## Si surface vacancy on MnP-structured IrSi(010) with mixed Ir–Si termination, non-reconstructed surface
r²SCAN results
remark: this method missed its lab check on pure metals' adatoms; the perfect crystal would probably distort at 0 K; a lower path may exist; this ideal face wouldn't be stable in equilibrium; the crystal distorts easily, so it may depend on the cell
barrier height for migration along the [100] direction: 1.31 eV
migration barrier across [100]: 1.43 eV

## gas-phase reaction Ru(dmbd)(CO)2 + Si(NH2)4 → RuH(NHSi(NH2)3)(dmbd)(CO)2, second reactant: a molecular model of an amino group; surface modeled: silicon nitride; dmbd: 2,3-dimethylbutadiene
transition-state theory with Eckart tunneling on ωB97M-V//ωB97X-D3(BJ) results
remark: not checked against measurements; the pair has a much lower bound form, so the molecule may stay on the site instead; part of the path wasn't followed, so the barrier may be higher
high-pressure-limit log₁₀(reaction efficiency per collision) at 100 °C: -16.0
high-pressure-limit log₁₀(reaction efficiency per collision) at 200 °C: -14.0
high-pressure-limit log₁₀(reaction efficiency per collision) at 300 °C: -12.7
high-pressure-limit log₁₀(reaction efficiency per collision) at 400 °C: -11.7